DFT results

When an added Ru atom in a-AlN (q = 0, mean over supercells) is calculated with r2SCAN meta-GGA (remark: not checked against measurements; a learned potential made the glass; charge or spin leaves the guest in some cells), the migration barrier over 10 Å from the lowest-energy site is 3.44 eV.